FeMo(BO3)2 in R-3, (01-12) surface, on: cation
functional: r2SCAN+U
energy of adsorption of CO at a metal or metalloid ion site: -0.40 eV
energy of adsorption of H2O at a metal or metalloid ion site: -0.83 eV
cation-site adsorption energy of CO relative to that of H2O: 0.42 eV

calcite-type GaBO3, (10-14) surface, on: cation
functional: r2SCAN
energy of adsorption of CO at a metal or metalloid ion site: -0.51 eV

MnO in I-4m2, (100) surface, on: cation
functional: r2SCAN
energy of adsorption of CO at a metal or metalloid ion site: -0.69 eV
energy of adsorption of H2O at a metal or metalloid ion site: -1.27 eV
cation-site adsorption energy of CO relative to that of H2O: 0.59 eV

IrNi16LiO18 in P312, (11-24) surface, on: cation
functional: r2SCAN+U
energy of adsorption of CO at a metal or metalloid ion site: -3.34 eV

Co3Ni2Li5O10 in P-1, (132) surface, on: cation
functional: r2SCAN
energy of adsorption of CO at a metal or metalloid ion site: -1.17 eV
energy of adsorption of H2O at a metal or metalloid ion site: -0.79 eV
cation-site adsorption energy of CO relative to that of H2O: -0.38 eV

Cu2Ti3O7 in P-1, (110) surface, on: cation
functional: r2SCAN+U
energy of adsorption of CO at a metal or metalloid ion site: -1.03 eV
energy of adsorption of H2O at a metal or metalloid ion site: -0.96 eV
cation-site adsorption energy of CO relative to that of H2O: -0.08 eV

Mn3NiCuLiO8 in P213, (100) surface, on: cation
functional: r2SCAN+U
energy of adsorption of CO at a metal or metalloid ion site: -0.50 eV
energy of adsorption of H2O at a metal or metalloid ion site: -0.88 eV
cation-site adsorption energy of CO relative to that of H2O: 0.38 eV

V3O5 in P-1, (01-2) surface
functional: r2SCAN+U
energy of adsorption of CO at a metal or metalloid ion site: -0.75 eV

NiMgP2O7 in C2, (110) surface, on: cation
functional: r2SCAN+U
energy of adsorption of CO at a metal or metalloid ion site: -0.68 eV
energy of adsorption of H2O at a metal or metalloid ion site: -1.13 eV
cation-site adsorption energy of CO relative to that of H2O: 0.45 eV

V7CaO8 in C2/m, (001) surface, on: cation
functional: r2SCAN+U
energy of adsorption of CO at a metal or metalloid ion site: -1.34 eV
energy of adsorption of H2O at a metal or metalloid ion site: -0.71 eV
cation-site adsorption energy of CO relative to that of H2O: -0.63 eV

Ti2O3 in Immm, (130) surface, on: cation
functional: r2SCAN+U
energy of adsorption of CO at a metal or metalloid ion site: -0.94 eV

Rh2NiO4 in Imma, (001) surface, on: cation
functional: r2SCAN+U
energy of adsorption of CO at a metal or metalloid ion site: -2.18 eV
energy of adsorption of H2O at a metal or metalloid ion site: -1.33 eV
cation-site adsorption energy of CO relative to that of H2O: -0.85 eV